DFT results

LAK on r2SCAN geometries predicts that an O atom (neighbours Zn at 2.02 Å (which has 5 O), In at 2.22 Å (6 O), In at 2.24 Å (6 O), In at 2.32 Å (6 O); 2.56 Å from the defect) at interstitial H (charge -1; as H on metal; nearest metals Ga at 1.6 Å, In at 2.5 Å, In at 2.8 Å, In at 3.1 Å and Ga at 3.2 Å) in amorphous InGaZnO$_{4}$ (a-InGaZnO$_{4}$) (remark: such values missed their lab check; a learned potential made the glass; usually not the lowest form at this charge) has a nuclear quadrupole coupling constant C_Q of ¹⁷O of -1.66 MHz and a η$_{Q}$ of 0.80.